Computed values

| formula | symmetry | system | functional | result | experimental value |
|---|---|---|---|---|---|
| MgZrS2 | P63/mmc | - | r2SCAN | density 4.225 g/cm³; mean distance to the nearest neighbour 2.589 Å; lattice constant a 3.561 Å; lattice constant c 12.86 Å; mean distance from the S site to its 6 nearest neighbours 2.610 Å | - |
| HfCo₂Sn | Pm3̄m, cubic | - | PBEsol | spin polarisation near the Fermi level -23.54 %; largest spin moment on one atom 0.675 μB; magnetocrystalline anisotropy (positive for an easy axis) 0.000 meV/atom; magnetocrystalline anisotropy per volume (positive for an easy axis) 0.000 MJ/m³; orbital moment of the most magnetic element 0.051 μB; energy relative to the Fm-3m order 141.5 meV/atom | - |
| Al (aluminum) | Pm3̄n, cubic | - | r2SCAN | lattice constant a 5.074 Å; density 2.744 g/cm³; mean distance to the nearest neighbour 2.612 Å; shortest distance from Al to another atom 2.537 Å | Al (fcc, Fm-3m): density 2.7 g/cm³ |
| PtPd₂Te₃Se₃ | R3, rhombohedral | - | rev-vdW-DF2 | formation energy -0.34 eV per atom | - |
| Sn₇C₆Si | R3m, rhombohedral | - | PBEsol | density of states within about 0.4 eV of the Fermi level 0.285 states/eV per atom | - |
| MnInSi | Pnma, orthorhombic | - | TASK | computed smallest direct gap 0.631 eV | - |
| FeMnPtPd2Ni3 | Pm | at 3 GPa | PBEsol | lattice constant a 4.526 Å; lattice constant b 2.650 Å; lattice constant c 8.515 Å; density 11.51 g/cm³; mean distance to the nearest neighbour 2.531 Å; shortest distance from Fe to its first shell of neighbours 2.552 Å | - |
| Zr6FeNi | I4/mmm | - | MACE-MPA-0 (machine-learned potential) | bulk modulus 108 GPa | - |